Calculated properties

## w-GaN:Sc with Sc at 12.5% of cation sites, stress-free, one quasi-random Ga42Sc6N48 cell
r2SCAN+rVV10 results
mean Born effective charge of gallium at right angles to the c axis: 2.66 e
average Born effective charge of Ga along the c axis: 2.78 e
mean Born effective charge of scandium at right angles to the c axis: 3.00 e
average Born effective charge of Sc along the c axis: 3.26 e
mean Born effective charge of nitrogen at right angles to the c axis: -2.70 e
average Born effective charge of N along the c axis: -2.84 e

## Si2N2O (space group Cmc21), vacancy of N, net spin 1 μB at charge 0 and 0 μB at charge -1
r²SCAN results
remark: the same atoms are lower as another defect
configuration-coordinate difference ΔQ between the q = 0 and q = -1 equilibrium geometries: 2.03 amu^½ Å
ΔR_max between charge states 0 and -1: 0.23 Å